Computed values

cubic Mn2Ta2O7 in No. 227, +1.6% isotropic strain within the (001) plane / PBEsol+U (remark: not the ground state) / highest spin moment of any atom: 4.793 μ_B